First-principles data

At the TPSS level, the (001) face of orthorhombic CdTe (cadmium(II) telluride) (Pnma) (11.5-Å-thick slab) shows a CBM depth below vacuum of 4.0 eV. Experimentally, CdTe (F-43m) has an electron affinity of 4.4 eV (approximate value).
At the PBEsol level, hafnium at the lanthanum position in orthorhombic Cu<sub>2</sub>La<sub>2</sub>O<sub>5</sub> (Pbam) (1 out of 8) shows a D(E) averaged from about 0.4 eV below to about 0.4 eV above E<sub>F</sub> of 0.268 states/eV per atom.
According to PBEsol, the (100) tetragonal BeMgO<sub>4</sub>Zn<sub>2</sub> surface (I-42m) (4.4-Å-thick slab) has a computed E<sub>g</sub> (direct) of 0.501 eV.
At the LDA+U level, rhombohedral FeMg<sub>2</sub>O<sub>6</sub>Ta (R3) (remark: not the ground state) shows a maximum atom-resolved spin moment of 4.145 μ_B.